{"compound": "formation of SiH₃* and Cl* from SiH₃Cl* on the Co/Si-terminated CoSi(100) slab with PF₃ preadsorbed at a surface density of 4.3 nm⁻²", "system": "1.17 nm² cell", "method": "harmonic transition-state theory on rev-vdW-DF2", "remark": "this method missed its lab check on clean surfaces' barriers; it may split as it lands", "log10(k_f/s⁻¹) at 200 °C": 4.2, "log10(k_f/s⁻¹) at 300 °C": 5.6, "log10(k_f/s⁻¹) at 400 °C": 6.5}
{"compound": "the reaction CH3CH2OH* → CH3CHOH* + H* on Rh(111) precovered with 9.9 F per nm²", "system": "1.01 nm² cell", "method": "optB88-vdW//rev-vdW-DF2", "remark": "the same calculation in rev-vdW-DF2 missed its lab check on clean surfaces' barriers", "reaction barrier measured from the adsorbed reactant [eV]": 1.02}